First-principles data

When lithium at an interstitial site (Li_{i}) in stibnite Sb2S3 is calculated with HSE06, the nearest-neighbour Li–S distance, charge state +1 is 2.35 Å.